Computed values

| crystal | symmetry | functional | result |
|---|---|---|---|
| CsCl-type FeTi | - | r2SCAN meta-GGA | mean Bader basin volume (Ti) 9.4 Å³; mean Bader basin volume (Fe) 16.0 Å³ |
| Cu₂SrZn₂ | C2/c | r2SCAN meta-GGA | mean Bader basin volume (Sr) 20.0 Å³; mean Bader basin volume (Cu) 18.0 Å³; mean Bader basin volume (Zn) 20.8 Å³ |
| MnPt₃Rh₁₂ | P4/mmm | r2SCAN meta-GGA | mean Bader basin volume (Mn) 9.9 Å³; mean Bader basin volume (Rh) 13.9 Å³; mean Bader basin volume (Pt) 15.7 Å³ |
| CuTeY₄ | Pnma | r2SCAN meta-GGA | mean Bader basin volume (Y) 21.9 Å³; mean Bader basin volume (Cu) 33.1 Å³; mean Bader basin volume (Te) 40.3 Å³ |
| NiO₆Sr₂W | C2/m | r²SCAN+U | mean Bader basin volume (Sr) 15.7 Å³; mean Bader basin volume (Ni) 8.5 Å³; mean Bader basin volume (W) 8.3 Å³; mean Bader basin volume (O) 12.5 Å³ |
| AgIn₂S₄ | Fd3̄m | r2SCAN meta-GGA | mean Bader basin volume (Ag) 22.0 Å³; mean Bader basin volume (In) 15.1 Å³; mean Bader basin volume (S) 26.5 Å³ |
| Yb2Ni3B6 | Cmmm | r2SCAN meta-GGA | mean Bader basin volume (Yb) 12.7 Å³; mean Bader basin volume (Ni) 11.2 Å³; mean Bader basin volume (B) 8.9 Å³ |
| BaMoO₈P₂ | P3̄ | r²SCAN+U | mean Bader basin volume (Ba) 24.5 Å³; mean Bader basin volume (Mo) 10.5 Å³; mean Bader basin volume (P) 2.8 Å³; mean Bader basin volume (O) 15.3 Å³ |
| Ac₂GeMoO₈ | I4̄ | r2SCAN meta-GGA | mean Bader basin volume (Ac) 20.7 Å³; mean Bader basin volume (Ge) 7.8 Å³; mean Bader basin volume (Mo) 9.9 Å³; mean Bader basin volume (O) 14.7 Å³ |
| La2NiPt3Sb4 | P-4m2 | r2SCAN meta-GGA | mean Bader basin volume (La) 22.9 Å³; mean Bader basin volume (Ni) 16.1 Å³; mean Bader basin volume (Pt) 24.5 Å³; mean Bader basin volume (Sb) 22.4 Å³ |
| Cl₆Cs₂GeLi₂ | C2/m | r²SCAN+rVV10 | mean Bader basin volume (Cs) 38.9 Å³; mean Bader basin volume (Li) 3.9 Å³; mean Bader basin volume (Ge) 16.2 Å³; mean Bader basin volume (Cl) 35.4 Å³ |
| CrPt₄Rh | Fddd | r2SCAN meta-GGA | mean Bader basin volume (Cr) 9.5 Å³; mean Bader basin volume (Rh) 13.9 Å³; mean Bader basin volume (Pt) 16.2 Å³ |
| Hf₂PdPt | Amm2 | r2SCAN meta-GGA | mean Bader basin volume (Hf) 13.7 Å³; mean Bader basin volume (Pd) 22.2 Å³; mean Bader basin volume (Pt) 24.7 Å³ |
| Ta₆TiW₅ | Immm | r2SCAN meta-GGA | mean Bader basin volume (Ti) 10.6 Å³; mean Bader basin volume (Ta) 15.6 Å³; mean Bader basin volume (W) 19.7 Å³ |
| Fr₂O₃Pb₂ | I2₁3 | r²SCAN+rVV10 | mean Bader basin volume (Fr) 40.0 Å³; mean Bader basin volume (Pb) 31.0 Å³; mean Bader basin volume (O) 16.4 Å³ |
| Cs2KMoCl6 | Fm-3m | r²SCAN+U+rVV10 | mean Bader basin volume (Cs) 40.1 Å³; mean Bader basin volume (K) 18.6 Å³; mean Bader basin volume (Mo) 13.8 Å³; mean Bader basin volume (Cl) 33.0 Å³ |
| Dion–Jacobson layered perovskite CsLaNb₂O₇ | - | r2SCAN meta-GGA | mean Bader basin volume (Cs) 34.4 Å³; mean Bader basin volume (La) 17.4 Å³; mean Bader basin volume (Nb) 9.3 Å³; mean Bader basin volume (O) 14.7 Å³ |
| ClF₄Rb₅ | C2/m | r²SCAN+rVV10 | mean Bader basin volume (Rb) 26.4 Å³; mean Bader basin volume (Cl) 34.7 Å³; mean Bader basin volume (F) 18.7 Å³ |
| K₃LiO₆Pb₂ | C2/m | r2SCAN meta-GGA | mean Bader basin volume (K) 17.4 Å³; mean Bader basin volume (Li) 3.6 Å³; mean Bader basin volume (Pb) 14.4 Å³; mean Bader basin volume (O) 15.4 Å³ |
| CaCoLa₃ | C2/m | r2SCAN meta-GGA | mean Bader basin volume (Ca) 28.4 Å³; mean Bader basin volume (La) 40.8 Å³; mean Bader basin volume (Co) 26.9 Å³ |
| BaBiS2F | P4/nmm | r²SCAN+rVV10 | mean Bader basin volume (Ba) 23.6 Å³; mean Bader basin volume (Bi) 24.0 Å³; mean Bader basin volume (S) 30.3 Å³; mean Bader basin volume (F) 14.0 Å³ |
| ClNa₂O₂ | C2/m | r2SCAN meta-GGA | mean Bader basin volume (Na) 8.9 Å³; mean Bader basin volume (Cl) 35.1 Å³; mean Bader basin volume (O) 16.0 Å³ |
| Hf₃In₃Mn₂ | P6̄2m | r2SCAN meta-GGA | mean Bader basin volume (Hf) 16.6 Å³; mean Bader basin volume (Mn) 18.1 Å³; mean Bader basin volume (In) 24.0 Å³ |
| C14H18ClNO2 | P-1 | r²SCAN+rVV10 | mean Bader basin volume (C) 8.7 Å³; mean Bader basin volume (H) 6.7 Å³; mean Bader basin volume (O) 15.2 Å³; mean Bader basin volume (N) 11.8 Å³; mean Bader basin volume (Cl) 31.3 Å³ |